Computed values

Compound; Symmetry; Case; Functional; Remark; Formation energy E_f [eV]
Li₂PbF₆; R3, rhombohedral; Liᵢ⁰ center, 36-atom supercell, elemental reference states; HSE06; -; -3.70
Cd₅SeTe₄; I-4m2, tetragonal; Cdᵢ⁰ center, 30-atom supercell, elemental reference states; PBEsol; doubtful: it relaxed to a cell whose proportions differ from the given one's by over 8%; 1.67